Computed values

F1 Mn3 O5 (space group C2/m, No. 12) / r2SCAN+U / N(EF) 0.14 per eV per atom